[rev-vdW-DF2//r2SCAN+rVV10] low-cristobalite SiO2(101) carrying 4.9 single (Q³) SiOH groups per 100 Å², reaction O-H* + SiH2(NEt2)2 → O-SiH(NEt2)2* + H2 (first ligand exchange), simulation cell of area 1.63 nm² (remark: not checked against measurements): pre-reaction adsorption energy (negative = energetically favorable) = -0.96 eV, reaction energy from separated reactants to separated products = -1.77 eV, final-state energy with the by-product desorbed, referenced to the isolated reactants (best site found) = -1.83 eV, reaction energy ΔEr before product desorption, referenced to the separated reactants = -1.72 eV, gaseous product desorption energy = -0.06 eV
[RPBE//r2SCAN+rVV10] (2×1) phase of Br-covered Si(001), reaction H2(g) + Br* → H* + HBr(g) (exchange with a surface group; the two bonds swap partners) at a surface Si atom, surface supercell of 2.36 nm² (remark: not checked against measurements): ΔE_ads before reaction (negative if bound) = 0.01 eV, reaction energy from separated reactants to separated products = 0.38 eV, energy of the adsorbed products relative to the separated reactants, before desorption = 0.41 eV, product desorption energy = -0.03 eV